DFT results

Task: estimate the r²SCAN result for Ba3Hf2O7 (I4/mmm).
Answer: enthalpy of formation -3.52 eV per atom

Q: What does r2SCAN+rVV10 give for In3Rh4Sb3Te6 (R3)?
A: The enthalpy of formation is -0.46 eV per atom.

Q: What does r2SCAN+rVV10 give for Li4In7AlGe4Sb4 (P2)?
A: The enthalpy of formation is -0.25 eV per atom.

Task: estimate the r2SCAN+U result for La2Cu2O5 (Pnma).
Answer: enthalpy of formation -2.40 eV per atom

Q: What does r2SCAN+rVV10 give for DyGaI3Br (P21/c)?
A: The enthalpy of formation is -1.26 eV per atom.

Task: estimate the r2SCAN+rVV10 result for RbNbS2 (P-6m2).
Answer: enthalpy of formation -1.38 eV per atom

Q: What does r2SCAN+U give for MnCrNbO6 (P42nm)?
A: The enthalpy of formation is -2.44 eV per atom.

Q: What does r²SCAN give for TaMo8Fe (P4mm)?
A: The enthalpy of formation is 0.02 eV per atom.

Q: What does r²SCAN give for Be2Al2O5 (Pna21)?
A: The enthalpy of formation is -3.06 eV per atom.

Q: What does r²SCAN give for ScAl6N7 (P63)?
A: The enthalpy of formation is -1.64 eV per atom.

Task: estimate the r²SCAN result for YB2C2 (P4/mbm).
Answer: enthalpy of formation -0.53 eV per atom

Task: estimate the r²SCAN result for CaLu2Mg2Ti3O12 (I41/acd).
Answer: enthalpy of formation -3.43 eV per atom

Task: estimate the r²SCAN result for NbMo2Al (Cmmm).
Answer: enthalpy of formation -0.19 eV per atom

Q: What does r²SCAN give for SrAlSn (P3m1)?
A: The enthalpy of formation is -0.50 eV per atom.

Task: estimate the r²SCAN result for IrPtP4 (Pbca).
Answer: enthalpy of formation -0.80 eV per atom

Task: estimate the r²SCAN result for Cd2TaN3 (Cmc21).
Answer: enthalpy of formation -0.44 eV per atom

Q: What does HSE06+D3 give for W2TeSe3 (P-6m2)?
A: The enthalpy of formation is -0.49 eV per atom.

Task: estimate the r²SCAN result for Mg3CdS4 (P-43m).
Answer: enthalpy of formation -1.44 eV per atom

Task: estimate the r²SCAN result for VNiPt2 (I4/mmm).
Answer: enthalpy of formation -0.50 eV per atom

Q: What does r²SCAN give for Th3Ni4In13 (Pm-3n)?
A: The enthalpy of formation is -0.35 eV per atom.

Task: estimate the r2SCAN+U result for SmBiAl2Mo2O12 (P-3).
Answer: enthalpy of formation -2.54 eV per atom

Q: What does r2SCAN+rVV10 give for NaMgBi (P4/nmm)?
A: The enthalpy of formation is -0.52 eV per atom.

Task: estimate the r²SCAN result for Ge7Te8 (P-3m1).
Answer: enthalpy of formation -0.03 eV per atom

Task: estimate the r²SCAN result for Ra4Sn (P4/nbm).
Answer: enthalpy of formation -0.24 eV per atom